Crystal  Space group  Theory  Shortest Bi–neighbor distance in the first coordination shell [angstrom]  Largest Bi–ligand distance in the first coordination shell [angstrom]
La3SbBiAs  C2/c  DFT-r2SCAN  3.252  3.352
VBiO5  C2/c  DFT-r2SCAN  2.045  2.124
ScBiO3  Cc  DFT-PBEsol  2.189  2.467
Na2LaBiTeS3  Pm  DFT-r2SCAN  2.815  3.055